First-principles data

Within LAK on r2SCAN geometries, an O atom (bonded to 1 Ga and 3 Zn; 3.52 Å from the defect) at interstitial H (charge -1; as H on metal; nearest metals Zn at 1.7 Å, In at 1.9 Å, Zn at 2.4 Å, In at 3.1 Å and Ga at 3.5 Å) in glassy InGaZnO4 (remark: such values missed their lab check; a learned potential made the glass; usually not the lowest form at this charge) is found to have a ¹⁷O quadrupole coupling constant (C_Q) of 2.01 MHz.